DFT results

r2SCAN run on Sc4Sb3Se [No. 65] finished: average volume per atom = 24 Å^3/atom
r2SCAN run on MgGa2SSe3 [No. 1], +2% uniaxial strain along [001] finished: average volume per atom = 25 Å^3/atom
PBEsol run on LiMgAu8Zn2Ga4 [I4/mmm] finished: average volume per atom = 16 Å^3/atom
PBEsol run on Bi2Si2O7 [No. 12], +0.5% biaxial strain in the (001) plane finished: average volume per atom = 14 Å^3/atom
PET-OMAD-S (machine-learned potential) run on Mg2PbZnSe4 [No. 6] finished: average volume per atom = 27 Å^3/atom
PBEsol+D3(BJ) run on ZnGeSb2 [R3m] finished: average volume per atom = 27 Å^3/atom
HSE06 run on In3Ga3AsN5 [Pm] finished: average volume per atom = 16 Å^3/atom
rVV10 run on InGaSSe [No. 160], +0.8% biaxial strain in the (0001) plane finished: average volume per atom = 27 Å^3/atom
PBEsol run on NaInAs [No. 12], +0.5% biaxial strain in the (001) plane finished: average volume per atom = 25 Å^3/atom
r2SCAN run on InGaZnO4 (indium gallium zinc oxide) [No. 160], +3% biaxial strain in the (11-20) plane finished: average volume per atom = 12 Å^3/atom
HSE06 run on Nb5Se4 [No. 87] finished: average volume per atom = 19 Å^3/atom
HSE06 run on Ni5Sn [No. 155], spins ferromagnetic (remark: doubtful) finished: average volume per atom = 13 Å^3/atom